Computed values

crystal & space group & system & theory & remark & result \\
\hline
cuprite (Cu$_{2}$O) & - & Cl$_\text{O}$, total magnetic moment 0 μB for q = +1 and 1 μB for q = 0 & HSE & it has rearranged away from the named sites; one charge is never the lowest (negative U); one vibration describes it poorly; from an extrapolated curve; such barriers missed their lab check, and real ones can be far lower & Marcus capture barrier (electron capture at charge +1) 0.02 eV; Marcus capture barrier (hole capture at charge 0) 0.05 eV \\
alpha-Al$_{2}$O$_{3}$ & - & Au$_\text{Al}$, total magnetic moment 1 μB for q = +1 and 2 μB for q = 0 & HSE & such barriers missed their lab check, and real ones can be far lower & Marcus capture barrier (hole capture at charge 0) 0.21 eV \\
AlN & - & C$_\text{Al}$, spin-polarized, total moment 0 μB at charge state -1 and 1 μB at charge state -2, not the lowest-energy structure but a metastable one at charge state -1 & HISS & it has rearranged away from the named sites; one charge is never the lowest (negative U); one vibration describes it poorly; from an extrapolated curve; such barriers missed their lab check, and real ones can be far lower & Marcus capture barrier (electron capture at charge -1) 0.16 eV \\
diamond cubic Si & Fd-3m & Zn on Si's site next to interstitial Cr, net spin 3 μB at charge +1 and 4 μB at charge 0 & DD-r2SCAN & such barriers missed their lab check, and real ones can be far lower & Marcus capture barrier (electron capture at charge +1) 1.18 eV; classical capture barrier from the configuration-coordinate curves (hole capture at charge 0) 0.45 eV; Marcus capture barrier (hole capture at charge 0) 0.31 eV \\
beta-Ga$_{2}$O$_{3}$ & C2/m & Na$_\text{Ga}$, 6-fold O-coordinated Ga site, mean distance 2.00 Å, total magnetic moment 2 μB for q = +2 and 1 μB for q = +1 & HSE & such barriers missed their lab check, and real ones can be far lower & Marcus capture barrier (electron capture at charge +2) 1.54 eV \\
HfSiO4 & I41/amd & Si on Hf's site, net spin 0 μB at charge 0 and 1 μB at charge -1 & r²SCAN & other motions may carry the capture; from an extrapolated curve; such barriers missed their lab check, and real ones can be far lower & Marcus capture barrier (hole capture at charge -1) 0.57 eV \\
cubic Y2O3 & Ia-3 & vacancy of Y, on the Y site with 6 O neighbours at a mean 2.28 Å, net spin 1 μB at charge 0 and 0 μB at charge -1 & HISS & one charge is never the lowest (negative U); the host also self-traps holes; such barriers missed their lab check, and real ones can be far lower & Marcus capture barrier (hole capture at charge -1) 0.11 eV \\
zinc-blende SiGe & F-43m & Ir on Si's site, an ordered alloy, net spin 0 μB at charge +1 and 1 μB at charge 0 & HSE & such barriers missed their lab check, and real ones can be far lower & Marcus capture barrier (electron capture at charge +1) 0.39 eV; classical capture barrier from the configuration-coordinate curves (hole capture at charge 0) 0.46 eV; Marcus capture barrier (hole capture at charge 0) 0.31 eV \\
4H-SiC & P6$_{3}$mc & S$_\text{C}$-V$_\text{Si}$ complex, hexagonal C site plus cubic (k) Si site, M(q = 0) = 2 μ_B, M(q = -1) = 1 μ_B & HISS & the spin is unsure; such barriers missed their lab check, and real ones can be far lower & Marcus capture barrier (electron capture at charge 0) 0.57 eV; Marcus capture barrier (hole capture at charge -1) 1.72 eV \\
monoclinic ZrO$_{2}$ & P2$_{1}$/c & N$_\text{i}$, total magnetic moment 0 μB for q = +3 and 1 μB for q = +2 & r²SCAN & such barriers missed their lab check, and real ones can be far lower & Marcus capture barrier (electron capture at charge +3) 1.55 eV \\
ZnGaInO$_{4}$ & P2/m & Al$_\text{Ga}$-V$_\text{Zn}$ complex, no cation disorder, net spin moment 0 μB in charge state 0 and 1 μB in charge state -1, charge state 0 being a metastable configuration & r²SCAN & one charge is never the lowest (negative U); may be a broken-symmetry spin state; from an extrapolated curve; such barriers missed their lab check, and real ones can be far lower & Marcus capture barrier (electron capture at charge 0) 1.44 eV; classical capture barrier from the configuration-coordinate curves (hole capture at charge -1) 0.04 eV; Marcus capture barrier (hole capture at charge -1) 0.04 eV \\
rutile SnO$_{2}$ & P4$_{2}$/mnm & Mn$_\text{Sn}$, total magnetic moment 3 μB for q = 0 and 4 μB for q = -1 & DD-r2SCAN & such barriers missed their lab check, and real ones can be far lower & Marcus capture barrier (electron capture at charge 0) 0.01 eV; classical capture barrier from the configuration-coordinate curves (hole capture at charge -1) 0.76 eV; Marcus capture barrier (hole capture at charge -1) 0.50 eV \\
bixbyite In$_{2}$O$_{3}$ & Ia$\bar{3}$ & H$_\text{i}$-O$_\text{i}$ complex, spin-polarized, total moment 0 μB at charge state +1 and 1 μB at charge state 0, not the lowest-energy structure but a metastable one at charge state +1 & HISS & a lower electronic state was found; one charge is never the lowest (negative U); one vibration describes it poorly; the host also self-traps holes; from an extrapolated curve; such barriers missed their lab check, and real ones can be far lower & Marcus capture barrier (hole capture at charge 0) 0.20 eV \\
anatase TiO2 & I41/amd & Ni on Ti's site, net spin 0 μB at charge 0 and 1 μB at charge -1 & DD-r2SCAN & the same atoms are lower as another defect; such barriers missed their lab check, and real ones can be far lower & Marcus capture barrier (electron capture at charge 0) 0.84 eV \\